Simulation summary

1. Mn$_3$Mo [Immm, No. 71], biaxially strained by -2.4% in the (001) plane: WC density of states within about 0.2 eV of the Fermi level 1.441 states/eV per atom, mean Fermi velocity 2.313 10⁵ m/s, spin polarisation near the Fermi level 52.68 %, largest spin moment on one atom 1.488 μB
2. MgSn$_8$ [I4/mmm, No. 139], using the MgIn$_8$ cell parameters: WC (remark: doubtful) density of states within about 0.2 eV of the Fermi level 0.543 states/eV per atom
3. Ti$_3$Mo$_2$Zn [P4/mmm, No. 123]: DFT (LDA) density of states within about 0.2 eV of the Fermi level 1.145 states/eV per atom
4. YNb2Ge2 [I4/mmm], on the lattice of YV2Ge2: mBEEF density of states within about 0.2 eV of the Fermi level 0.288 states/eV per atom